DFT results

formula; space group; functional; remark; result
ZrNbMn2; P4/mmm; PBEsol; -; "elastic tensor component C12 108.2 GPa; elastic tensor component C13 111.5 GPa; elastic tensor component C33 361.6 GPa; elastic tensor component C44 51.53 GPa; largest single-site spin moment (m_max) 0.288 μB; ν_VRH 0.332"
SnSi2Ge2O9; C2; HISS; doubtful; CBM effective mass 1.54 mₑ
HfGaAl2; I4/mmm; PBEsol; -; formation energy from the elements -0.45 eV per atom
Pt2MgGa; P4/mmm; AM05; doubtful: it includes the strain energy of another functional's geometry; formation energy from the elements -0.68 eV per atom